{"compound": "Co", "space_group": "Fm3̄m", "system": "point defect Hf_Co, with 12.5% hafnium", "method": "r²SCAN+rVV10", "D(E) averaged from about 0.4 eV below to about 0.4 eV above EF [states/eV per atom]": 0.598, "spin polarization P close to the Fermi level [%]": -66.64, "net magnetic moment of the simulation cell (spin only) [Bohr magnetons]": 10.58, "largest single-site spin moment (m_max) [Bohr magnetons]": 2.040}
{"compound": "Ge₃S₂Se₂Sn₃Te₂", "space_group": "Cm", "method": "PET-OMat-S (machine-learned potential)", "formation enthalpy [eV per atom]": -0.27}
{"compound": "As₅In₇Sb₂", "space_group": "I4̄m2", "system": "point defect Pb_In (site 4 of 4), 1 of 14 replaced", "method": "LDA", "remark": "doubtful: it includes the strain energy of another functional's geometry", "substitutional energy [eV]": 1.12}
{"compound": "Al₃CuGe₂Zr₃", "space_group": "P6̄2m", "method": "r²SCAN+SOC", "D(E) averaged from about 0.4 eV below to about 0.4 eV above EF [states/eV per atom]": 0.331}
{"compound": "CoCuPt₂(110) surface", "space_group": "P4/mmm", "system": "3.8 Å thin film", "method": "PBEsol", "surface energy σ [J m-2]": 2.39}
{"compound": "AgCuInSc(110) surface", "space_group": "F4̄3m", "system": "11.5 Å thin film", "method": "r2SCAN", "D(E) averaged from about 0.2 eV below to about 0.2 eV above EF [states/eV per atom]": 0.508}
{"compound": "TiAl3-type Pd3In", "space_group": "I4/mmm", "system": "Ca substituting for Pd (site 2 of 2), 1 in 24", "method": "r²SCAN+SOC", "substitutional energy [eV]": -0.24}
{"compound": "cubic perovskite O₃SiSr", "system": "point defect In_Sr, 1 of 8 replaced", "method": "PBEsol+SOC", "net magnetic moment of the simulation cell (spin only) [Bohr magnetons]": 0.999, "largest single-site spin moment (m_max) [Bohr magnetons]": 0.508, "largest single-atom μ_orb (magnitude) [Bohr magnetons]": 0.000}
{"compound": "MoRu₂", "system": "(0001) slab, ~13 Å thick, outermost Ru replaced by Ni", "method": "PBEsol+SOC", "D(E) averaged from about 0.2 eV below to about 0.2 eV above EF [states/eV per atom]": 0.888}
{"compound": "MnSi₂(001) surface", "space_group": "I4/mmm", "system": "3.7 Å thin film", "method": "LDA (VWN)", "net magnetic moment μ [μB per atom]": 0.85}
{"compound": "Nb₉Ta(101) surface", "space_group": "P4/mmm", "system": "9.6 Å thin film", "method": "MACE-MPA-0 (machine-learned potential)", "surface energy σ [J m-2]": 2.26}
{"compound": "AlTi₂W(110) surface", "space_group": "P4/mmm", "system": "6.8 Å thin film", "method": "optB88-vdW", "E_vac − EF [eV]": 4.83}